Computed values

| Formula | Space group | System | Method | Remark | Site preference energy (by which it's more stable than Pt on Si's site, in the Si-rich limit) [eV] | Site preference energy (by which it's more stable than interstitial Pt, in the Si-rich limit) [eV] |
|---|---|---|---|---|---|---|
| NiSi | Pnma, No. 62 | Pt_Ni, MnP type structure, 96-site supercell | DFT (r2SCAN) | not checked against measurements | 2.30 | 1.84 |